Simulation summary

r²SCAN+D3(BJ)-ATM gives BaSrAu4O4 in I-4m2 (remark: doubtful: the cell and its end members may not have kept one structure) an energy of mixing from BaAu2O2 and SrAu2O2 in the I41/amd structure of 5.195 meV/atom.